Simulation summary

Mo2IrNi (Pmmm) by r²SCAN → volume 14 A^3/atom
Ta2Nb2AsN3 (Pmm2), +1.6% biaxial strain in the (001) plane, other dimensions held by HSE06 → calculated bandgap 0.5 eV